DFT results

According to LDA, the 16-formula-unit anatase TiO2 cell containing 1 substitutional In_Ti and 1 interstitial Li_i (most stable ordering found, fully relaxed to zero stress, SG Pmm2, axes of the undistorted anatase cell with a ≤ b, monodomain at 0 K, constant strain) (remark: the same calculation in r2SCAN+rVV10 missed its lab check; functionals give different space groups; the cell is polar, so this may be a frozen ferroelectric's response) has a b-axis large-signal dielectric constant κ for a ±1 MV/cm field swing of 71.7, a P_ind along b at 1 MV/cm of 6.26 μC/cm2 and an ESD at 1 MV/cm along b of 2.81 J/cm³.
According to GGA-PBEsol, a rocksalt-structured MgO/CaO superlattice with (111) interfaces ((m, n) = (3, 1) cation planes, relaxed to stress σ = 0, SG R-3m, pc axes a ≤ b ≤ c, single domain, T = 0 K, const. strain) (remark: not checked against measurements; r2SCAN+rVV10 misses the rise in permittivity seen in real (Be,Mg)O films) has an out-of-plane dielectric constant between fields of ±1 MV/cm of 12.1, a field-induced out-of-plane polarization at 1 MV/cm of 0.98 μC/cm2 and a dielectric energy density under a field of 1 MV/cm applied normal to the layers of 0.49 J/cm³.
According to LDA, anatase TiO2:Y,Mo (2 Y and 1 Mo at Ti sites, 16-formula-unit cell) (most stable configuration found, cell and ions fully relaxed, P1 symmetry, ideal anatase axes (a ≤ b), single-domain response at fixed strain, T = 0 K) (remark: the same calculation in r2SCAN+rVV10 missed its lab check; seems to include a switch that may be irreversible; the cell is polar, so this may be a frozen ferroelectric's response) has a b-axis large-signal dielectric constant κ for a ±1 MV/cm field swing of 76.5, a b-axis induced polarization at E = 1 MV/cm (stiffer bias polarity) of 4.17 μC/cm2, a Wst (1 MV/cm, E ∥ b, stiffer sense) of 2.05 J/cm³, an induced polarization ΔP at E = 1 MV/cm in the more polarizable sense of b of 9.21 μC/cm2 and an ESD at 1 MV/cm along b (softer bias polarity) of 2.62 J/cm³.
According to LDA, a (110) superlattice of rock-salt MgO and ZnO (2 and 2 cation planes in turn, stress-free, space group Pmmn, pseudocubic axes a ≤ b, single domain at 0 K and fixed strain) (remark: not checked against measurements; r2SCAN+rVV10 misses the rise in permittivity seen in real (Be,Mg)O films) has an out-of-plane dielectric constant between fields of ±1 MV/cm of 13.9, a field-induced out-of-plane polarization at 1 MV/cm of 1.14 μC/cm2 and a dielectric energy density under a field of 1 MV/cm applied normal to the layers of 0.57 J/cm³.
At the r2SCAN+rVV10 with PBEsol's Born charges and ε∞ level, a CaTiO3–CaHfO3 perovskite superlattice with (111) orientation ((m, n) = (1, 1) cation planes, relaxed to stress σ = 0, SG P21/c, pc axes a ≤ b ≤ c, single domain, T = 0 K, const. strain) (remark: this method missed its lab check; r2SCAN+rVV10 overestimates undoped CaTiO3's permittivity) shows an out-of-plane dielectric constant between fields of ±1 MV/cm of 44.6, a field-induced out-of-plane polarization at 1 MV/cm of 3.86 μC/cm2 and a dielectric energy density under a field of 1 MV/cm applied normal to the layers of 1.92 J/cm³.
At the LDA level, the Ruddlesden-Popper form of Ba4Zr3O10 ((001) film at +2% biaxial strain, space group Cmce, the ideal Ruddlesden-Popper cell's axes a ≤ b, single domain at 0 K and fixed strain) (remark: not checked against measurements; its symmetry isn't settled) shows an effective dielectric constant perpendicular to the film plane over a ±1 MV/cm field range of 24.4, an induced OOP polarization at a bias field of 1 MV/cm of 2.07 μC/cm2 and an electrostatic energy density stored at 1 MV/cm along the film normal of 1.04 J/cm³.
At the r2SCAN+rVV10 with PBEsol's Born charges and ε∞ level, Sr5Ti4O13 in the Ruddlesden-Popper structure with lanthanum on strontium sites and scandium on titanium sites (1 La and 1 Sc in 2 formula units) (most stable ordering found, relaxed to zero stress, space group P1, a ≤ b in the undistorted Ruddlesden-Popper cell, single domain at 0 K, clamped lattice) (remark: this method missed its lab check; the cell is polar, so this may be a frozen ferroelectric's response) shows a dielectric constant along a between fields of ±1 MV/cm of 144, a dielectric polarisation induced along a by a 1 MV cm⁻¹ field in the lower-permittivity sense of 11.41 μC/cm2, a stored energy density at 1 MV/cm along a (stiffer field polarity) of 4.57 J/cm³, an a-axis polarisation induced by a field of 1 MV/cm in the more polarisable sense of 13.94 μC/cm2 and an ESD at 1 MV/cm along a (softer bias polarity) of 4.31 J/cm³.
According to GGA-PBEsol, perovskite SrZrO3 with 2 Gd substituting for Sr and 1 Sr vacancy per 8 formula units (minimum-energy configuration among those sampled, fully optimized, Pm symmetry, a ≤ b ≤ c in pseudocubic notation, monodomain, clamped-cell response at 0 K) (remark: not checked against measurements; the cell is polar, so this may be a frozen ferroelectric's response) has a dielectric constant along a between fields of ±1 MV/cm of 32.5, a dielectric polarisation induced along a by a 1 MV cm⁻¹ field in the lower-permittivity sense of 2.76 μC/cm2, a stored energy density at 1 MV/cm along a (stiffer field polarity) of 1.38 J/cm³, an a-axis polarisation induced by a field of 1 MV/cm in the more polarisable sense of 2.82 μC/cm2 and an ESD at 1 MV/cm along a (softer bias polarity) of 1.41 J/cm³.
According to GGA-PBEsol, rock-salt MgO with 2 Sc for Mg and 2 N for O in 16 formula units (lowest arrangement found, stress-free, space group Fmmm, pseudocubic axes a ≤ b ≤ c, single domain at 0 K and fixed strain) (remark: not checked against measurements; r2SCAN+rVV10 misses the rise in permittivity seen in real (Be,Mg)O films) has an εr along c between E = −1 and +1 MV/cm of 13.0, a polarization change ΔP along c under an applied field of 1 MV/cm of 1.07 μC/cm2 and an ESD at 1 MV/cm along c of 0.53 J/cm³.
At the r2SCAN+rVV10 with PBEsol's Born charges and ε∞ level, the 8-formula-unit SrHfO3 perovskite supercell with 6 Sn substituted for Hf (one stress-free quasi-random supercell, space group: P-1, pseudocubic axes: a ≤ b ≤ c, single domain, temperature: 0 K, strain: fixed) (remark: not checked against measurements) shows a dielectric constant along a between fields of ±1 MV/cm of 17.9, an induced polarization along the a axis at E = 1 MV/cm of 1.50 μC/cm2 and a stored energy density at 1 MV/cm along a of 0.74 J/cm³.
At the LDA level, perovskite GdScO3 ((110) film at 0% biaxial strain, space group P-1, pseudocubic axes a ≤ b, single domain at 0 K and fixed strain) (remark: not checked against measurements) shows an effective dielectric constant perpendicular to the film plane over a ±1 MV/cm field range of 25.9, an induced OOP polarization at a bias field of 1 MV/cm of 2.21 μC/cm2 and an electrostatic energy density stored at 1 MV/cm along the film normal of 1.10 J/cm³.
At the LDA level, the Ruddlesden-Popper form of Sr4Zr3O10 (film orientation: (001), biaxial strain: +2%, SG: P21/c, axes: ideal RP cell, a ≤ b, T: 0 K, single domain, constant strain) (remark: not checked against measurements; the Ruddlesden-Popper cell can't hold tilts that may lower it) shows an effective dielectric constant perpendicular to the film plane over a ±1 MV/cm field range of 19.1, an induced OOP polarization at a bias field of 1 MV/cm of 1.60 μC/cm2 and an electrostatic energy density stored at 1 MV/cm along the film normal of 0.80 J/cm³.
According to r2SCAN+rVV10 with PBEsol's Born charges and ε∞, a BaTiO3-based perovskite alloy with 1 La on the Ba sublattice and 1 Al on the Ti sublattice per 8 formula units (one stress-free quasi-random supercell, space group: R3m, pseudocubic axes: a ≤ b ≤ c, single domain, temperature: 0 K, strain: fixed) (remark: this method missed its lab check; seems to include a switch that may be irreversible; the cell is polar, so this may be a frozen ferroelectric's response) has an εr along c between E = −1 and +1 MV/cm of 217, a ΔPc at 1 MV/cm (E ∥ c, stiffer sense) of 6.02 μC/cm2, an energy-storage density W at E = 1 MV/cm (E ∥ c, stiffer polarity) of 2.79 J/cm³, a field-induced polarisation along c at 1 MV/cm, softer sense of 32.30 μC/cm2 and a U_stored (E = 1 MV/cm, E ∥ c, softer polarity) of 5.50 J/cm³.
At the r2SCAN+rVV10 with PBEsol's Born charges and ε∞ level, the 8-formula-unit SrTiO3 perovskite supercell with 2 Pb substituted for Sr (one SQS cell, fully relaxed to zero stress, Pm symmetry, pseudocubic axes with a ≤ b ≤ c, single domain at 0 K, constant strain) (remark: this method missed its lab check; the cell is polar, so this may be a frozen ferroelectric's response; omits the quantum motion that keeps real SrTiO3 non-polar) shows a dielectric constant along a between fields of ±1 MV/cm of 266, an induced polarization along the a axis at E = 1 MV/cm of 23.46 μC/cm2 and a stored energy density at 1 MV/cm along a of 7.12 J/cm³.
According to r2SCAN+rVV10 with PBEsol's Born charges and ε∞, perovskite SrTiO3 with 1 Ca for Sr and 1 Zr for Ti in 8 formula units (one quasi-random cell, stress-free, space group P1, pseudocubic axes a ≤ b ≤ c, single domain at 0 K and fixed strain) (remark: this method missed its lab check; the perovskite cell's tilts and polarity may come from its cation order; seems to include a switch that may be irreversible; the cell is polar, so this may be a frozen ferroelectric's response; omits the quantum motion that keeps real SrTiO3 non-polar) has a b-axis large-signal dielectric constant κ for a ±1 MV/cm field swing of 196, a b-axis induced polarization at E = 1 MV/cm (stiffer bias polarity) of 7.79 μC/cm2, a Wst (1 MV/cm, E ∥ b, stiffer sense) of 3.44 J/cm³, an induced polarization ΔP at E = 1 MV/cm in the more polarizable sense of b of 26.70 μC/cm2 and an ESD at 1 MV/cm along b (softer bias polarity) of 6.91 J/cm³.
According to r2SCAN+rVV10 with PBEsol's Born charges and ε∞, a BaTiO3-based perovskite alloy with 4 Na on the Ba sublattice and 4 Ta on the Ti sublattice per 8 formula units (one SQS, stress-free, space group Cc, pseudocubic axes a ≤ b ≤ c, single domain at 0 K and fixed strain) (remark: this method missed its lab check; seems to include a switch that may be irreversible; the cell is polar, so this may be a frozen ferroelectric's response) has a dielectric constant along a between fields of ±1 MV/cm of 115, a dielectric polarisation induced along a by a 1 MV cm⁻¹ field in the lower-permittivity sense of 8.25 μC/cm2 and a stored energy density at 1 MV/cm along a (stiffer field polarity) of 3.74 J/cm³.